Simulation summary

When the reaction Si-H + CH3OH → Si-OCH3 + H2 of one molecule with one Si-H bond in hydrogenated amorphous Si network (H<sub>12</sub>Si<sub>108</sub>) in which 10% of the atoms are H (at one 1.5 Å bond picked for a low transition state, with the attacked Si bonded to H at 1.50, Si at 2.35, Si at 2.45 and Si at 2.49 Å, and the leaving H to 1 Si) is calculated with transition-state theory on r²SCAN+rVV10 (remark: not checked against measurements; a learned potential made the glass; other bonds change too; some cells of the glass have a lower form; may be several orders of magnitude too high; counted from a lower form of the glass; no tunnelling or back reaction), the log₁₀ of the pseudo-first-order rate constant per bond in s⁻¹, in equilibrium with gas at 1 bar and 25 °C is -16.8.